DFT results

Formula & Symmetry & System & Functional & Remark & Result \\
\hline
zinc-blende HgSe & F-43m & Re substituting for Hg, 1 in 16 & PBEsol & doubtful: the moment doesn't fit the electron count, so bands are partly filled on this k-mesh & total spin magnetic moment of the cell 0.680 μ_B; largest local magnetic moment (spin contribution) 0.138 μ_B \\
Sr$_{2}$SiF$_{8}$ & C2/m, no. 12 & - & sX-LDA & - & theoretical minimum direct band gap 8.872 eV \\
Cd$_{5}$ZnS$_{4}$Se$_{2}$ & P1, no. 1 & Cl$_{S}$ defect (site 1 of 4), sublattice concentration 1/8 & LDA & doubtful: it includes the strain energy of another functional's geometry & substitution energy 0.55 eV \\
Sn$_{3}$Si$_{4}$Ge$_{7}$ & R3, no. 146 & V$_{Si}^{0}$ defect (site 1 of 2), 28-atom supercell, referenced to the pure elements & r2SCAN & - & ΔE$_{f}$ 2.88 eV \\
Ge$_{2}$TeSe$_{6}$ & C2/m, no. 12 & - & r2SCAN+rVV10 & - & mean Se–neighbor distance (3 nearest neighbors) 2.645 Å \\
InGaSSe & - & Mg$_{Ga}$ defect in a sheet, sublattice concentration 1/9 & HSE06 & - & theoretical maximum gap around the Fermi energy 1.277 eV; theoretical occupied-unoccupied gap 1.277 eV; total spin magnetic moment of the cell 1 μ_B; largest local magnetic moment (spin contribution) 0.171 μ_B \\
Sr2Mg5Ag5 & Pmmm & - & BEEF-vdW & - & average volume per atom 24.6 Å³/atom \\
MoCo$_{3}$SiGe$_{3}$ & P1, no. 1 & - & rMS-RPBEl & doubtful: it includes the strain energy of another functional's geometry & mixing energy relative to MoCo$_{3}$Si$_{4}$ and MoCo$_{3}$Ge$_{4}$ in the R3 structure 24.79 meV/atom \\